monoclinic Bi2 Ca1 O6 Si1 [P2$_{1}$/c] was studied in r2SCAN, where its volume per atom equals 15 A^3/atom.
Within r2SCAN, Y3Rh2Ge [Immm] is found to have a calculated density of 7.03 g cm⁻³, a signed distance to the hull of all other phases (positive above) of 115 meV/atom, a cohesive energy of 5.34 eV per atom and a density of states at the Fermi level of 0.56 per eV per atom.
BiNbO3 [P21/c] was studied in r²SCAN+rVV10, where its formation energy per atom equals -2.3 eV per atom.
Within r²SCAN+U, tetragonal In1 O4 V2 [I4$_{1}$/amd] is found to have a calculated density of 5.68 g cm⁻³ and a signed distance to the hull of all other phases (positive above) of 55 meV/atom.